Formula; Case; Method; Remark; Direct NMP hole capture cross section, 300 K, charge state -1 [cm²]
monoclinic HfO2; As on the Hf site (AsHf), total magnetic moment 1 μB for q = 0 and 0 μB for q = -1; DD-r2SCAN + one-dimensional multiphonon theory with HSE06 coupling; "one charge is never the lowest (negative U); the host also self-traps holes; other routes probably dominate; near or past the s-wave limit, so it only shows fast capture; such values missed their lab check badly, and real capture can be far faster"; 2.5e-18